First-principles data

Task: estimate the r2SCAN result for tetragonal ThHfBr8 in I-4m2 (in the HfThCl8 lattice) (remark: without LO-TO splitting).
Answer: ω$_{max}$(Γ) 279 1/cm

Task: estimate the r2SCAN result for In$_7$N$_2$P$_4$As in R3m, no. 160 (-2.25% uniaxial strain parallel to [11-20]) (remark: without LO-TO splitting).
Answer: ω$_{max}$(Γ) 517 1/cm